Calculated properties

Compound; Symmetry; Functional; Result
half-Heusler yttrium palladium bismuthide; -; r2SCAN+rVV10, averaged at 300 K; direction-averaged hole mass 0.20 m_0
Rb2TlPo6; P4/mmm; r2SCAN+rVV10; "D_calc 7.08 g cm⁻³; ΔE vs. competing phases 38 meV atom⁻¹; cohesive energy (E_coh) 2.52 eV atom⁻¹; density of states at the Fermi energy 0.34 per eV per atom"